Crystal	Space group	Case	observed	Theory	Calculated energy gap [eV]
rock-salt baria	No. 225	-	band gap 3.8 eV	HSE06	3.4
VInF<sub>3</sub>	No. 221	-	-	rMS-RPBEl	0.8
rutile ruthenium oxide	-	under biaxial strain of +3% in the (110) plane	unstrained RuO2 (rutile, P42/mnm): band gap 0 eV (metallic, no gap)	HISS	0.0
YSc<sub>2</sub>InN<sub>4</sub>	No. 65	under biaxial strain of -0.5% in the (001) plane	-	sX-LDA	1.5
18R-ZnS	R3m	-	ZnS (sphalerite, F-43m): band gap 3.6 eV	HSE06	3.5
ordered In<sub>0.5</sub>Ga<sub>0.5</sub>Se	No. 31	-	-	CAM-B3LYP	3.6
V<sub>3</sub>PdAu	No. 42	-	-	HISS	0.0
CsCdBiCl<sub>6</sub>	No. 149	-	-	HSE06	5.0